Calculated properties

## Mg2Pb2SnS5 (space group R3m), (11-20) surface, 5.9 Å film
HSE results
VBM depth below vacuum: 4.91 eV

## elemental iodine (space group P2/c, monoclinic), I_i^0 defect, calculated in a cell of 32 atoms
LDA results
theoretical largest spacing between adjacent energy levels near the Fermi level: 0.475 eV
theoretical HOMO-LUMO gap: 0.000 eV
expt.: undoped I2 (orthorhombic): band gap 1.3 eV (approximate value)